Simulation summary

[r²SCAN] trigonal SrZn₂F₆ (P3̄1m), +1% axial strain in the [11̄00] direction: static dielectric constant κ = 7
[r²SCAN] rhombohedral Na₂ZnO₂ (R3̄m): ΔEf = -1.2 eV per atom [measured: Na2ZnO2 (phase not stated): formation enthalpy -188 kcal/mol (298 K)]
[PET-MAD-S 1.6 (machine-learned potential)] cubic Hf₄PdPt₃Ge₄ (P4̄3m): longitudinal wave speed cL in a polycrystal = 4.278 km s⁻¹, transverse wave speed cT in a polycrystalline solid = 2.127 km s⁻¹, Debye temperature derived from elastic moduli = 266.0 K
[HSE] GaAlN2 (I-42d), +2.4% biaxial strain in the (100) plane: calculated VBM–CBM gap = 4.0 eV